First-principles data

With r2SCAN+rVV10, we obtain for the band of the O-H stretch of OH bonded to Ga and Hf (one mode per cell) at the reacting site after the step O-H* + HfCl4 → O-HfCl3* + HCl on amorphous InGaZnO4 with 6.9 OH per nm² (1.2 nm² cell) (remark: one small patch, and a learned potential made the glass; the product may have lower forms) a mean length of the stretching bonds of 0.965 Å and a Cartesian force constant between the bond's two atoms (along the bond) of 48.1 eV/Å².